HfF4(-111) facet, reaction Hf* + 4 F* + 2 HNMe2(g) → Hf vacancy + HfF2(NMe2)2(g) + 2 HF(g) at a top Hf atom (originally bonded to 6 F), A = 1.78 nm² per surface cell by r2SCAN+rVV10 (remark: this method missed its lab check on which materials etch) => overall reaction energy, normalized per atom removed 5.22 eV
6-coordinate surface site on α-AlF3(01-12), reaction Al* + 3 F* + CH3SH(g) → Al vacancy + AlF2(SCH3)(g) + HF(g) at a top Al atom (originally bonded to 6 F), A = 1.92 nm² per surface cell by RPBE//r2SCAN+rVV10 (remark: r2SCAN+rVV10 missed its lab check on which materials etch) => overall reaction energy, normalized per atom removed 3.99 eV